NbW2MoC4 (Cmm2)
functional: HSE06
theoretical band gap: 0.0 eV

SrCaAuAs (F-43m)
functional: PBE0
theoretical band gap: 1.2 eV

CoAlGe (P4/nmm)
functional: HSE06
theoretical band gap: 0.0 eV

CsScGeBr6 (P312), +3% shear strain between [11-20] and [0001]
functional: HSE06
theoretical band gap: 3.9 eV

3R-silver gallate, +2% uniaxial strain along [11-20]
functional: GW (G0W0@HSE06)
theoretical band gap: 2.4 eV
measured: unstrained AgGaO2 (α, delafossite, R-3m): band gap 2.38 eV

MnFe7 (Fm-3m)
functional: HSE03
theoretical band gap: 0.0 eV

Y2PdSn3 (Cm), on the lattice of Ca2PdSn3
functional: vdW-DF3-opt1
theoretical band gap: 0.0 eV

Rb2LiMoF6 (Fm-3m), on the lattice of K2LiMoF6
functional: HISS
theoretical band gap: 5.6 eV

sodium zinc arsenate (I-4)
functional: r²SCAN0
theoretical band gap: 6.1 eV

CsNaSeF6 (P312), +2% biaxial strain in the (0001) plane
functional: AM05
theoretical band gap: 4.5 eV

AgAlSnSe4 (I-4)
functional: PBEsol+D3(BJ)
theoretical band gap: 1.0 eV
measured: AgAlSnSe4 (tetragonal): band gap 1.85 eV

Ge2C (I-4m2)
functional: HSE06
remark: doubtful
theoretical band gap: 0.4 eV